Task: estimate the HSE06 result for the sulfur–lithium complex (S_N–Li_Al) in AlN (charge +2, spin 3/2, about C3v symmetry, nucleus: Al with 4 N at 1.87 to 1.89 Å, 1.89 Å from the atom with the most spin, mean of 6 alike) (remark: the ground state is unsure; the sign means little, as η is near 1).
Answer: ²⁷Al nuclear quadrupole coupling constant (NQCC) -3.60 MHz and electric field gradient asymmetry parameter 0.96

Q: What does PBEsol on HSE06 geometries give for Os on Al's site in alpha-Al2O3 (R-3c) (charge +3, spin 1, about C1 symmetry, nucleus: Al with 6 O at 1.78 to 2.17 Å, 2.92 Å from the atom with the most spin)?
A: The ²⁷Al nuclear quadrupole coupling constant (NQCC) is -4.57 MHz and the Voronoi atomic spin population ρ is 0.006 electrons.